[HSE06 hybrid DFT] N dangling bond (two Si back-bonds) carrying added F in the interface region of Si3N4 on polar Al0.25Ga0.75N, interface 2, Al0.25Ga0.75N (000-1) (N face)/amorphous Si3N4, d = 1.8 Å into the Si3N4 (remark: one site in one model; a metastable level; a lower structure may be missing; a nearby site is lower; a lower state of another sort isn't counted; the carrier is trapped on other atoms nearby; this method missed its lab check): transition level above valence band of Al0.25Ga0.75N (+1/0) = 1.24 eV
[TASK] oxygen-vacancy–fluorine complex near the interface of SiO2-capped polar Al0.25Ga0.75N, within amorphous SiO2, 1.0 Å from interface 1 (Al0.25Ga0.75N (0001), metal face, against SiO2) (remark: one site in one model; the same calculation in HSE06 missed its lab check): transition level above valence band of Al0.25Ga0.75N (+1/-1) = 3.20 eV
[r2SCAN meta-GGA] (V_N + H) near the interface of Al0.25Ga0.75N(0001) with overlying Al2O3, distance from interface 1 1.5 Å, within Al0.25Ga0.75N, (0001) Ga-face in contact with Al2O3 (remark: one site in one model; a metastable level in HSE06; includes a wider rearrangement of the stack; the same calculation in HSE06 missed its lab check): transition level above valence band of Al0.25Ga0.75N (+1/0) = 1.40 eV